When CeLiRbO₃ in Cmcm is calculated with r2SCAN meta-GGA, the density is 4.74 g/cc, the energy above the convex hull of competing phases is -7 meV atom⁻¹ and the cohesion energy is 5.19 eV/atom.

When Cu₈PdSc₃ in R3̄m is calculated with r2SCAN meta-GGA, the formation energy from the elements is -0.26 eV/atom.